crystal & space group & functional & result \\
\hline
Cs$_2$Cd$_3$Te$_4$ & Ibam & r²SCAN+rVV10 & c-axis hole effective mass 0.34 mₑ; hole effective mass along the b axis 2.0 mₑ; m$_h$* (∥ a) 2.2 mₑ \\
FeGeSe & P2$_1$/c & r2SCAN meta-GGA & hole effective mass m$_h$* at 6° from the (001) normal 2.0 mₑ; hole effective mass along the b axis 3.0 mₑ; hole mass 6° off the a-axis 7.4 mₑ \\
α-MnSO$_4$ & - & r²SCAN+U & m$_h$* (∥ a) 3.5 mₑ; hole effective mass along the b axis 4.6 mₑ; c-axis hole effective mass 14 mₑ \\
Tutton salt Rb$_2$Zn(SeO$_4$)$_2$·6H$_2$O & - & r2SCAN meta-GGA & hole eff. mass (13° from [10−1]) 4.4 mₑ; hole eff. mass (9° from [101]) 6.9 mₑ; hole effective mass along the b axis 36 mₑ \\
Rb$_2$OsF$_8$ & Imm2 & r2SCAN meta-GGA & c-axis hole effective mass 7.2 mₑ; m$_h$* (∥ a) 12 mₑ \\
Ni$_2$PdF$_6$ & P4$_2$/mnm & r²SCAN+U & m$_h$* (ab plane) 2.6 mₑ \\
Li$_4$PbMnO$_6$ & C2 & r²SCAN+U & hole effective mass at 2° from the c axis 1.9 mₑ; hole effective mass along the b axis 2.6 mₑ; hole effective mass at 2° from the normal to the bc plane 4.7 mₑ \\
BiMnIn$_2$S$_6$ & P-1 & r2SCAN meta-GGA & hole eff. mass (12° from [11−1]) 1.5 mₑ; hole eff. mass (15° from [111]) 2.2 mₑ; hole eff. mass (25° from [1−10]) 5.4 mₑ \\